optB86b-vdW run on Br4 Ca1 K2 (space group No. 12) (remark: doubtful: it includes the strain energy of another functional's geometry) finished: ΔHf = -2.2 eV per atom
PET-MAD-S 1.6 (machine-learned potential) run on Rb2SCl6 (space group Fm-3m) finished: ΔHf = -1.2 eV per atom
DFT-LDA run on Co4 Mn1 Pd1 (space group No. 10) (remark: doubtful: it includes the strain energy of another functional's geometry) finished: ΔHf = 0.2 eV per atom
PET-OMAD-S (machine-learned potential) run on GaAl2Sb3 (space group Immm) finished: ΔHf = 0.0 eV per atom
MACE-MPA-0 (machine-learned potential) run on Ga2 In1 Zr1 (space group No. 119) finished: ΔHf = -0.4 eV per atom
DFT (PBEsol) run on Co4 Fe1 Pd1 (space group No. 10) finished: ΔHf = 0.1 eV per atom
DFT-LDA run on C2 Ca1 Ru2 (space group No. 70) (remark: doubtful: it includes the strain energy of another functional's geometry) finished: ΔHf = -0.1 eV per atom
MACE-MPA-0 (machine-learned potential) run on Au1 C1 Ir1 Sr2 (space group No. 123) finished: ΔHf = -0.4 eV per atom
PET-OMat-S (machine-learned potential) run on Cd1 Se2 Zn1 (space group No. 26) finished: ΔHf = -0.7 eV per atom
HSE06 hybrid DFT run on La2AgSi3 (space group P-6m2) (remark: doubtful: it includes the strain energy of another functional's geometry) finished: ΔHf = -0.7 eV per atom
DFT-LDA run on Pd1 Si1 Zr1 (space group No. 62) (remark: doubtful: it includes the strain energy of another functional's geometry) finished: ΔHf = -1.1 eV per atom
RPA@r²SCAN run on B1 C1 Sc1 (space group No. 194) finished: ΔHf = -0.6 eV per atom